Simulation summary

Compound  Symmetry  Case  Theory  Remark  Result  observed
ZrSiS  P4/nmm, No. 129  chlorine incorporated on the sulfur sublattice (ClS), 1/8 substitution  r2SCAN  -  substitution energy E_sub 0.75 eV  -
MgSiO3  C2/m, No. 12  (001) face, t_film = 5.6 Å  PBE  -  γ_surf 1.17 J/m2  -
zinc-blende ZnS  -  (110) face, t_film = 9.5 Å  HSE06  -  calculated band-gap energy 3.67 eV  bulk ZnS (sphalerite, F-43m): band gap = 3.54 eV (298 K)
ordered LiI0.5Cl0.5  P4/mmm, No. 123  -  HSE06  -  calculated band-gap energy 5.55 eV  -
ordered GaP0.4As0.6  R3m, No. 160  antimony incorporated on the arsenic sublattice (SbAs) (site 2 of 3), 1/12 substitution  PBEsol  -  substitution energy E_sub 0.75 eV  -
AlInGa4P4As2  Cm, No. 8  -  PET-MAD-S 1.6 (machine-learned potential)  -  volume 21.9 Å^3/atom  -
PtSSe  P2_1/m, No. 11  -  PBE+D3(BJ)  doubtful  density of states within about 0.2 eV of the Fermi energy 0.152 states/eV per atom  -
HfTi3Si2Ge2  Fmmm  -  PBE  -  average distance from Hf to its 12 nearest neighbors 2.864 Å  -
SnGe2Se2Te  P3m1, No. 156  phosphorus incorporated on the selenium sublattice (PSe) (6-fold site), x_P = 12.5%  PBE  -  lattice constant a 4.089 Å; c 10.78 Å; doped-site bond distance d_avg, averaged over the 6 nearest neighbours 2.833 Å; volume change per atom -2.119 %  -
LaY2S3  Immm, No. 71  -  PBE  -  formation energy -2.05 eV atom⁻¹  -
WGe  P2_13, No. 198  (001) face, t_film = 5.0 Å  PBE  -  density of states within about 0.2 eV of the Fermi energy 0.553 states/eV per atom  -
ordered Ga0.8Al0.2Sb  Imm2, No. 44  (100) face, t_film = 4.4 Å  LDA  -  calculated band-gap energy 1.02 eV  Ga0.8Al0.2Sb (alloy, F-43m): band gap = 0.94 eV (300 K, cast ingot, p-type 8.6e17 to 2.8e18 cm-3, optical)
WTe2  -  neutral tungsten antisite on the tellurium site (WTe) in a sheet, supercell of 36 atoms, under tellurium-rich conditions  SevenNet-l3i5 (machine-learned potential)  -  E_f 2.79 eV  -
ordered Ge0.8Si0.2  C2/m, No. 12  neutral native silicon interstitial (Si_{i}), supercell of 30 atoms, under silicon-rich conditions  PBE  -  E_f 3.17 eV  -
TiNbAlC  P-6m2, No. 187  neutral helium interstitial (He_{i}), pure-element reservoirs, 32-atom supercell  LDA  doubtful: it includes the strain energy of another functional's geometry  E_f 2.56 eV  -
ScCu2InO4  C2/m, No. 12  (010) face, t_film = 8.1 Å  PBEsol  -  γ_surf 1.03 J/m2  -